Computed values

At the GGA-PBEsol level, chalcopyrite zinc silicon arsenide [#122] (-2% (100) biaxial strain) shows a hole mass (harmonic mean over directions) of 0.151 m_e and an energy relative to the unstrained cell of 7.457 meV/atom. At the GGA-PBE level, SnSi2O6 [#21] (with the lattice vectors of GeSi2O6) (remark: doubtful) shows a hole mass (harmonic mean over directions) of 2.078 m_e. According to GGA-PBE, TiWO5 [I4mm] (remark: doubtful) has a hole mass (harmonic mean over directions) of 1.474 m_e. At the PBE+U level, TiHfPb2O6 [#25] (-0.8% (001) biaxial strain) (remark: doubtful) shows a hole mass (harmonic mean over directions) of 0.549 m_e. At the GGA-PBE level, AlBN2 [P-4m2] (+2% biaxial strain in the (100) plane, other dimensions held) (remark: doubtful) shows a hole mass (harmonic mean over directions) of 0.717 m_e. At the rev-vdW-DF2 level, Sc3InN4 [P-43m] (remark: doubtful) shows a hole mass (harmonic mean over directions) of 3.562 m_e. According to LDA, TiSnPb2O6 [#123] has a hole mass (harmonic mean over directions) of 0.451 m_e. According to SCAN, LuRbAsI [#160] (remark: doubtful) has a hole mass (harmonic mean over directions) of 0.955 m_e. According to PBE+D3(BJ), demicheleite-(Br) (bismuth sulfide bromide) [#62] (+3.6% strain along [010], no Poisson relaxation) (remark: doubtful) has a hole mass (harmonic mean over directions) of 1.488 m_e. At the GGA-PBEsol level, WHfO5 [#5] (+1.2% (100) biaxial strain) (remark: doubtful) shows a hole mass (harmonic mean over directions) of 3.014 m_e. At the GGA-PBEsol level, ordered ZnSe0.8Te0.2 [#119] shows a hole mass (harmonic mean over directions) of 0.218 m_e. At the GGA-PBEsol level, ordered Ge0.2Si0.8 [#160] (-1% (10-10) biaxial strain) shows a hole mass (harmonic mean over directions) of 0.196 m_e, an energy relative to the unstrained cell of 2.617 meV/atom and a mean in-plane stress, positive in tension of -2.015 GPa. At the LAK level, Hf2TiS6 [C2/m] (+2% biaxial strain in the (001) plane) shows a hole mass (harmonic mean over directions) of 0.770 m_e. At the RPBE+D3 level, AlGa2InO6 [#146] (remark: doubtful) shows a hole mass (harmonic mean over directions) of 1.658 m_e. At the AM05 level, Li4AsH [#88] (-1.5% [001] uniaxial strain) shows a hole mass (harmonic mean over directions) of 1.042 m_e, an energy relative to the unstrained cell of 0.848 meV/atom and a uniaxial stress, positive in tension of -0.895 GPa. According to GGA-PBEsol, manganese metagermanate ilmenite (pressure: 5 GPa) (remark: doubtful) has a hole mass (harmonic mean over directions) of 2.444 m_e. At the GGA-PBEsol level, Sc4N3F3 [#5] (-1% [100] uniaxial strain) shows a hole mass (harmonic mean over directions) of 2.715 m_e, an energy relative to the unstrained cell of 0.347 meV/atom and a uniaxial stress, positive in tension of -0.842 GPa. According to GGA-PBEsol, Ga2InB2N5 [#119] has a hole mass (harmonic mean over directions) of 0.462 m_e, a shear modulus (Hill average) of 128.9 GPa, a Young's modulus (Hill average) of 325.3 GPa, an elastic constant C11 of 426.4 GPa and an elastic constant C12 of 68.09 GPa. At the WC level, ZnPbSSe [#160] shows a hole mass (harmonic mean over directions) of 0.448 m_e. According to r²SCAN, YCrO3 (yttrium chromite) [#62] (-1% (100) biaxial strain) (remark: not the ground state) has a hole mass (harmonic mean over directions) of 2.635 m_e, a largest spin moment on one atom of 2.819 μB, an energy relative to the unstrained cell of 2.478 meV/atom and a mean in-plane stress, positive in tension of -3.400 GPa. In experiments on unstrained YCrO3 (orthorhombic perovskite, Pnma), the ordered moment is 3 μB (for Cr, neutron diffraction). According to GGA-PBE, AlScLa2O6 [#123] has a hole mass (harmonic mean over directions) of 0.759 m_e. According to r2SCAN+rVV10, Al4CdZnSe8 [#5] (remark: doubtful) has a hole mass (harmonic mean over directions) of 0.573 m_e. At the PBE+D3(BJ) level, Sn5MgO6 [P4mm] (-0.8% biaxial strain in the (001) plane) shows a hole mass (harmonic mean over directions) of 1.323 m_e, an energy relative to the unstrained cell of 1.306 meV/atom and a mean in-plane stress, positive in tension of -1.388 GPa. According to r²SCAN, CdLiF3 [#221] (remark: doubtful) has a hole mass (harmonic mean over directions) of 2.207 m_e.